## free-standing (100) slab of tetragonal (P42/nmc) ZrO2 with 8 cation layers, indexed on a 3.6 × 3.6 × 5.2 Å cell, with 3 × (O replaced by NH) on each face per 37 Å² cell
r2SCAN+rVV10 results
remark: not checked against measurements; it may have no barrier to the lower form; sensitive to the arrangement of H; only metastable
mean length of the bonds from μ_3-NH to cations on the lower-vacuum-level face: 2.26 Å
average net Bader charge of NH with 3 cation neighbors at the lower-vacuum-level surface: -1.22 e
mean length of the bonds from μ_2-NH2 to cations on the lower-vacuum-level face: 2.38 Å
average net Bader charge of NH2 with 2 cation neighbors at the lower-vacuum-level surface: -0.67 e
mean bond distance from O to its 3 nearest-neighbor cations at the surface where the vacuum level is lower: 2.15 Å
mean Bader charge on O atoms coordinated by 3 cations on the lower-vacuum-level face: -1.34 e

## a free-standing (0001) film of 6 cation layers cut from wurtzite (P63mc) AlN, 2×2 cell, with 4 × (OH⁻ added on the positive face and H⁺ added on the negative face) per 33 Å² cell
r2SCAN+rVV10 results
remark: not checked against measurements
mean metal–NH distance for NH bonded to 3 metal atoms at the positive polar face: 1.96 Å
average net Bader charge of 3-fold cation-coordinated NH at the positive polar surface: -1.48 e
average bond length d_avg of O coordinated to 4 metal atoms at the surface with positive polarization charge: 2.04 Å
average Bader charge on O atoms bonded to 4 cations at the positively polarized surface: -1.68 e

## freestanding GaN thin film with (11-20) orientation and 10 cation layers derived from the wurtzite structure (P63mc), with 3 H2O taken up on each face per 29 Å² cell
r2SCAN+rVV10 results
remark: not checked against measurements; some molecules are loosely bound and turn easily; sensitive to the arrangement of H
average bond length of NH bonded to 3 cations on the surface with the higher vacuum level: 1.95 Å
average Bader charge of NH bridging 3 cations on the termination with the higher vacuum level: -1.05 e
mean Bader charge of NH3 bound to no cations (at the face with the higher vacuum level): 0.05 e
mean d(M–O_3c) on the higher-E_vac face: 1.89 Å
mean QTAIM charge of O coordinated by 3 cations at the surface with the higher vacuum level: -1.31 e
average cation–OH bond length for OH coordinated to 1 cation on the higher-vacuum-level face: 1.81 Å

## free-standing (101) slab of tetragonal (P42/nmc) HfO2 with 5 cation layers, indexed on a 3.6 × 3.6 × 5.2 Å cell, with 2 × (O replaced by NH) on each face per 45 Å² cell
r2SCAN+rVV10 results
remark: not checked against measurements; it may have no barrier to the lower form; only metastable
average bond length d_avg between surface NH and its 3 coordinating cations: 2.32 Å
average Bader charge on surface NH groups coordinated to 3 metal atoms: -1.24 e
mean cation–O bond length for 3-coordinate O at the surface: 2.19 Å
average Bader charge of 3-fold coordinated surface O: -1.35 e
mean cation–O bond length for 4-coordinate O at the surface: 2.20 Å
average Bader charge of 4-fold coordinated surface O: -1.34 e

## isolated slab with 8 metal-atom layers built from bulk P21/c Hf0.5Zr0.5O2 in the (011) orientation, Hf and Zr in alternate planes, with 1 × (O replaced by NH) on each face per 38 Å² cell
r2SCAN+rVV10 results
remark: not checked against measurements; sensitive to the arrangement of H
mean length of the bonds from μ_3-NH to cations on the lower-vacuum-level face: 2.32 Å
average net Bader charge of NH with 3 cation neighbors at the lower-vacuum-level surface: -1.23 e
mean bond distance from O to its 2 nearest-neighbor cations at the surface where the vacuum level is lower: 1.98 Å
mean Bader charge on O atoms coordinated by 2 cations on the lower-vacuum-level face: -1.22 e
mean bond distance from O to its 3 nearest-neighbor cations at the surface where the vacuum level is lower: 2.11 Å
mean Bader charge on O atoms coordinated by 3 cations on the lower-vacuum-level face: -1.32 e

## freestanding ZnO thin film with (11-20) orientation and 10 cation layers derived from the wurtzite structure (P63mc), with 1 × (O replaced by NH) on each face per 29 Å² cell
r2SCAN+rVV10 results
remark: not checked against measurements
average bond length d_avg between surface NH and its 3 coordinating cations: 1.93 Å
average Bader charge on surface NH groups coordinated to 3 metal atoms: -1.01 e
mean cation–O bond length for 3-coordinate O at the surface: 1.90 Å
average Bader charge of 3-fold coordinated surface O: -1.23 e